interstitial hydrogen near the interfaces of a ZrO2/SiO2 bilayer dielectric on Si(001), 0.7 Å into the amorphous SiO2 from interface 1, the upper (001) face of Si against SiO2, bonded to 2 Si at charge +1, bonded to 1 Zr at charge -1
functional: hybrid DFT (HSE06)
remark: one site in one model; one charge is only metastable; its rebonding leaves an atom further out short of a bond; its depth differs with its charge; this method missed its lab check; includes rebonding
vertical (Franck–Condon) transition level from charge state 0 to -1, above EV of Si: 1.35 eV
ionic relaxation energy in charge state -1 after a vertical transition from charge state 0: 1.87 eV
ΔQ (0/-1): 12.1 amu^½ Å

a Si vacancy near the interface of SiO2 on Si(111), 4.7 Å into the Si from interface 2, at a site bonded to 4 Si
functional: hybrid DFT (HSE06)
remark: one site in one model; this method missed its lab check
vertical (Franck–Condon) transition level from charge state 0 to -1, above EV of Si: 1.06 eV
ionic relaxation energy in charge state -1 after a vertical transition from charge state 0: 0.20 eV
vertical (Franck–Condon) transition level from charge state -1 to 0, above EV of Si: 0.68 eV
ionic relaxation energy in charge state 0 after a vertical transition from charge state -1: 0.17 eV
ΔQ (0/-1): 2.5 amu^½ Å

V_Si near the Al2O3/Si(001) interface, 3.0 Å into the Si from interface 2, the lower (001) face of Si against Al2O3, at a site bonded to 4 Si
functional: hybrid DFT (HSE06)
remark: one site in one model; a metastable level; includes a wider rearrangement of the stack; not converged with the cell's size; an unsure charge correction; this method missed its lab check; includes rebonding
vertical (Franck–Condon) transition level from charge state -4 to -3, above EV of Si: 1.29 eV
ΔQ (-3/-4): 5.3 amu^½ Å